Calculated properties

- interstitial Si atom beneath the Al3Ta(110) surface with Al termination, Si areal density 1.4 nm⁻², energetically preferred site between 2.15 and 5 Å deep: RPBE on rescaled rev-vdW-DF2 geometries (remark: the same calculation in rev-vdW-DF2 missed its lab check on pure metals; metastable, as a structure with a displaced host atom lies over 1 eV lower; reference state: metastable, as a structure with a displaced host atom lies lower) energy relative to the Si adatom 2.64 eV